Computed values

| compound | space group | case | functional | result |
|---|---|---|---|---|
| hexagonal Ti₂NSb | P6₃/mmc | - | LDA | density of states N(E) averaged over approximately EF ± 0.2 eV 0.507 states/eV per atom |
| tetragonal Al₄MoNb₃ | I4mm | - | PBEsol | V/N 16.5 Å^3/atom |
| triclinic Nb₂Mg₃CaN₆ | P1 | - | MS1 | hole effective mass mh* harmonically averaged over directions 0.675 m0; mixing enthalpy with respect to C2/c Ca₂NbN₃ and C2/c Mg₂NbN₃ 38.23 meV/atom |
| triclinic Cu₃Au₂Pt₂ | P1̄ | neutral platinum-on-copper antisite defect (next to 4 Au, 6 Cu and 2 Pt), supercell of 28 atoms | PBEsol | density of states N(E) averaged over approximately EF ± 0.4 eV 0.499 states/eV per atom |